Q: What does MACE-MPA-0 (machine-learned potential) give for Au4V [I4/mmm] (-3% equibiaxial strain in (001))?
A: The cell volume per atom is 16.8 Å^3/atom.

Q: What does PET-OMat-S (machine-learned potential) give for GaIn4Sb5 [I-4]?
A: The lowest Γ-point phonon frequency excluding acoustic modes (imaginary reported as negative) is 45.19 cm^-1, the isotropic average of the lattice thermal conductivity tensor at 300 K is 7.878 W m⁻¹ K⁻¹, the in-plane (⊥ c) lattice thermal conductivity at 300 K is 7.953 W m⁻¹ K⁻¹, the κL along the c axis at 300 K is 7.728 W m⁻¹ K⁻¹ and the lattice thermal conductivity (κxx + κyy + κzz)/3 at 300 K with one isotope per element is 7.905 W m⁻¹ K⁻¹.

Task: estimate the r²SCAN result for In6AlAs7 [I-4m2].
Answer: calculated minimum direct energy gap 0.359 eV

Task: estimate the MS-B86bl result for ZnPb3Se4 [P4/mmm].
Answer: E_form -0.36 eV atom⁻¹

Q: What does vdW-DF-cx give for VAgBaLiSe4 [I-4]?
A: The electronic DOS in a window of about ±0.2 eV centered on the Fermi energy is 0.452 states/eV per atom, the spin polarization near the Fermi level is 99.98 % and the maximum local spin moment is 1.070 μB.

Q: What does optB88-vdW give for TiLaC [Pmmn]?
A: The E_form is -0.48 eV atom⁻¹.

Task: estimate the PBEsol result for SnIn2ZnN4 [I-4] (remark: without LO-TO splitting).
Answer: highest Γ-point phonon frequency 606 cm^-1

Q: What does MACE-MPA-0+D3(BJ) (machine-learned potential) give for NbOI3 [C2/m]?
A: The cell volume per atom is 30.8 Å^3/atom.

Q: What does r²SCAN give for AuAgRu4Y6 [I4/mmm]?
A: The E_form is -0.49 eV atom⁻¹.

Q: What does PET-MAD-S 1.6 (machine-learned potential) give for Cu8Ir [I4/mmm] (uniaxial strain ∥ [110]: +1.5%, transverse dimensions constant) (remark: without LO-TO splitting)?
A: The highest Γ-point phonon frequency is 223 cm^-1.

Q: What does MACE-MPA-0+D3(BJ) (machine-learned potential) give for Li2Tl2STeSe2 [P1]?
A: The cell volume per atom is 26.9 Å^3/atom.

Q: What does rSCAN give for ScSr2 [I4/mmm]?
A: The mean Fermi speed is 1.495 10⁵ m/s.